Computed values

## α-cristobalite SiO2(101) with 4.9 single silanols per nm², band of the O-H stretch of weakly hydrogen-bonded OH bonded to Si (the higher in wavenumber of 2 such; 2 modes per cell) at the reacting site before the step Ge-O-H* + HfCl4 → Ge-O-HfCl3* + HCl (earlier: GeCl4 binds at O-H and loses Cl as HCl, then H2O replaces the grafted group's Cl with OH, releasing HCl (three times)), 1.6 nm² cell
DFT-PBEsol results
average length of the bonds undergoing the stretching vibration: 0.978 Å